DFT results

Q: What does scalar-relativistic r²SCAN give for an isolated pair of neutral N and Bi atoms (lowest electronic state found, relative to the separate atoms) (remark: not checked against measurements)?
A: The interaction energy (0.2 Å apart) is 9176.9 eV, the interaction energy (0.25 Å apart) is 5726.8 eV, the interaction energy (0.3 Å apart) is 3730.8 eV, the interaction energy (0.35 Å apart) is 2526.5 eV, the interaction energy (0.4 Å apart) is 1778.4 eV and the interaction energy (0.45 Å apart) is 1289.1 eV.